ωB97X-D3(BJ) run on gaseous PbMe2⁺, doublet, cation of: dimethyllead finished: r(Pb-C) (center to ligand) = 2.234 angstrom, carbon–lead–carbon angle = 117 deg
ωB97X-D3(BJ) run on gaseous PbMe⁻, triplet, anion of: methyllead finished: d(Pb–C) = 2.347 angstrom
PBE0-D3(BJ) run on gaseous PbEt4 finished: r(Pb-C) between the central atom and the ligand = 2.242 angstrom, intrinsic atomic orbital charge on the central Pb = 0.94 e, atoms-in-molecules (AIM) charge of the central Pb atom = 1.14 e